DFT results

| Crystal | Symmetry | Theory | E$_f$ [eV/atom] |
|---|---|---|---|
| NbRuSi | P$\bar{6}$2m | PBEsol | -0.69 |
| PuSe$_2$ | P4/nmm | r²SCAN | -1.69 |
| Sn$_7$Ge$_4$Si | P3m1 | PBEsol | 0.08 |
| WGaI6 | F-43m | r²SCAN+SOC | -0.22 |